Computed values

Task: estimate the DFT (r2SCAN) result for tetragonal Tl2NbO3F (No. 107).
Answer: computed minimum vertical band gap 2.879 eV